First-principles data

Task: estimate the WC result for the point defect Sb_Si in reidite (O4SiZr) (No. 88) (1 of 8 replaced).
Answer: total spin magnetic moment of the cell 0.997 μ_B and maximum local spin moment 0.274 μ_B

Q: What does WC give for the point defect Cu_Si in hexagonal CrSi2 (1 of 18 replaced) (remark: doubtful: the moment doesn't fit the electron count, so bands are partly filled on this k-mesh)?
A: The total spin magnetic moment of the cell is 1.921 μ_B and the maximum local spin moment is 0.318 μ_B.

Task: estimate the PBEsol result for the neutral point defect v_I in cubic Cs2I6Te (No. 225) (calculated in a cell of 36 atoms).
Answer: total spin magnetic moment of the cell 1 μ_B and maximum local spin moment 0.341 μ_B

Q: What does PBEsol give for the neutral point defect Mn_P in triclinic F2MnO8P2V (No. 2) (calculated in a cell of 28 atoms)?
A: The total spin magnetic moment of the cell is 10 μ_B and the maximum local spin moment is 3.242 μ_B.